| crystal | theory | remark | thermochemical threshold energy at 0 K [eV] |
|---|---|---|---|
| the gas-phase ion-pair formation e⁻ + GeMe(OMe) → Ge(OMe)⁺ + CH3⁻ + e⁻ | B2GP-PLYP-D3(BJ)//ωB97X-D3(BJ) | not checked against measurements | 9.20 |